First-principles data

| formula | symmetry | theory | elastic constant C33 [GPa] | elastic constant C44 [GPa] | Poisson's ratio (Hill average) | longitudinal speed of sound in a polycrystal [km/s] | transverse speed of sound in a polycrystal [km/s] | elastic Debye temperature [K] |
|---|---|---|---|---|---|---|---|---|
| HfTaIr4Zn2 | P4/mmm | PBEsol | 315.9 | 127.2 | 0.331 | 4.648 | 2.335 | 316.4 |